First-principles data

crystal & symmetry & method & small-sphere absorption in water over the 400–700 nm range [μm²/μm³] & small-sphere absorption in water over the 700–1350 nm range [μm²/μm³] \\
\hline
In2AuNa & Cmcm, no. 63 & r2SCAN meta-GGA & 16 & 4.6 \\
Ag2BaTeSe4 & I222, no. 23 & r2SCAN+rVV10 & 13 & 3.6 \\
Al4InPt3La2 & P-4m2, no. 115 & r2SCAN meta-GGA & 22 & 5.9 \\
Sn4PdIr2 & R-3m, no. 166 & r2SCAN meta-GGA & 15 & 6.6 \\
Zn4MnHf5 & P4/mmm, no. 123 & r2SCAN meta-GGA & 12 & 3.9 \\
Ga3Ir2NiZr3 & P-62m, no. 189 & r2SCAN meta-GGA & 10 & 3.6 \\
PdNF & P-1, no. 2 & r2SCAN+rVV10 & 8.0 & 6.0 \\
Co3CrTi4 & P4/mmm, no. 123 & r2SCAN meta-GGA & 7.7 & 5.5 \\
RhMgCa2Ba & P4/mmm, no. 123 & r2SCAN meta-GGA & 30 & 8.9 \\
Cu3NiY2Ge4 & P-4m2, no. 115 & r2SCAN meta-GGA & 17 & 6.6 \\
Cu4Ca2GeSi & P-3m1, no. 164 & r2SCAN meta-GGA & 26 & 5.5 \\
Ga3Pd4La2Sb & P-4m2, no. 115 & r2SCAN meta-GGA & 25 & 5.4 \\